DFT results

AuNi5 (C2/m) (at 16 GPa) was studied in r2SCAN meta-GGA, where its density of states within about 0.2 eV of the Fermi level equals 1.237 states/eV per atom, its spin polarisation near the Fermi level equals -76.60 % and its largest spin moment on one atom equals 0.743 μB.
Within DFT (PBEsol), InB₃P₄ (P4̄m2) is found to have a volume of 14 Å³/atom.
ordered Ge₀.₈₇₅Si₀.₁₂₅ (P4̄m2) (uniaxially strained by +1% along [100]) was studied in r2SCAN meta-GGA, where its energy relative to the unstrained cell equals 0.863 meV/atom and its uniaxial stress, positive in tension equals 1.493 GPa.
Within r2SCAN meta-GGA, AlBNSb (P3m1) is found to have a volume of 15 Å³/atom.
In2Ga3Al3Sb8 (P3m1) was studied in PET-OMat-S (machine-learned potential), where its elastic constant C44 equals 19.96 GPa, its Poisson's ratio (Hill average) equals 0.269, its Vickers hardness (empirical estimate) equals 3.518 GPa, its longitudinal speed of sound in a polycrystal equals 3.884 km/s, its transverse speed of sound in a polycrystal equals 2.183 km/s and its elastic Debye temperature equals 228.5 K.
Within r2SCAN meta-GGA, In5Al3N4As4 (R3m) is found to have a computed band gap of 0.0 eV.
Within BEEF-vdW, FrKNaAuTe₂ (P3m1) is found to have a volume of 39 Å³/atom.
Y6WO12 (R-3) (at 8 GPa) was studied in r2SCAN meta-GGA, where its change in volume equals -4.514 %.
Within DFT (PBEsol), ZrW₂C₂ (Immm) is found to have an elastic Debye temperature of 444.4 K.
In the lab, GeS (Pnma) shows a formation enthalpy of -69 kJ/mol (298 K). germanium monosulfide (F4̄3m) was studied in DFT-LDA, where its formation energy equals 0.0 eV/atom.
Within HSE06+D3, Al2TeS4 (C2/m) is found to have a computed smallest direct gap of 2.669 eV, a shear modulus (Hill average) of 10.61 GPa, a Young's modulus (Hill average) of 25.80 GPa and a Poisson's ratio (Hill average) of 0.216.
Within DFT (PBEsol), LaTlS₂ (R3̄m) is found to have a hole mass (harmonic mean over directions) of 0.393 m_e, a shear modulus (Hill average) of 23.01 GPa, a Young's modulus (Hill average) of 59.14 GPa, an elastic constant C11 of 82.08 GPa and an elastic constant C12 of 28.46 GPa.
Within DFT (PBEsol), Ta₆W (C2/m) (+1.5% (010) biaxial strain) is found to have a density of states within about 0.2 eV of the Fermi level of 1.147 states/eV per atom, an energy relative to the unstrained cell of 6.432 meV/atom and a mean in-plane stress, positive in tension of 3.798 GPa.
Within HSE06 hybrid DFT, Sc3PtNi2 (P4/mmm) (remark: without LO-TO splitting) is found to have a highest zone-center phonon frequency of 282 cm-1.
NiZn₂In (P6₃/mmc) was studied in HSE06 hybrid DFT, where its computed band gap equals 0.0 eV.
Cs₃SbF₆ (R3) was studied in HSE06 hybrid DFT, where its computed smallest direct gap equals 5.795 eV.
Within r2SCAN+rVV10, MnGeO2 (P4/nmm) is found to have a volume of 13 Å³/atom.
Ga₂AlB₂N₅ (R3m) was studied in sX-LDA, where its computed band gap equals 3.7 eV.
Rb₃K₂LiSb₂ (R3̄m) was studied in HSE06 hybrid DFT, where its computed smallest direct gap equals 1.329 eV, its hole mass (harmonic mean over directions) equals 1.209 m_e, its shear modulus (Hill average) equals 5.92 GPa, its Young's modulus (Hill average) equals 15.40 GPa, its elastic constant C11 equals 27.60 GPa and its elastic constant C12 equals 9.80 GPa.
Y₂TaN₃O (Immm) (under an applied pressure of 15 GPa) was studied in CHGNet 0.3.0 (machine-learned potential), where its volume equals 13 Å³/atom.
YScTl₂Se₄ (P2/m) was studied in HSE06 hybrid DFT, where its volume equals 28 Å³/atom.
Hf₂MnCo₃ (R3̄m) ((0001)-plane biaxial strain: -1.5%, cell clamped out of plane) was studied in OFR2, where its net magnetic moment equals 0.5 μB/atom.
Ta₂NbRu₃ (P4/mmm) (under an applied pressure of 20 GPa) was studied in WC, where its density of states within about 0.2 eV of the Fermi level equals 0.757 states/eV per atom.
UIr2Ge2 (I4/mmm) was studied in v2-sregTM (remark: not the ground state), where its net magnetic moment equals 0.5 μB/atom.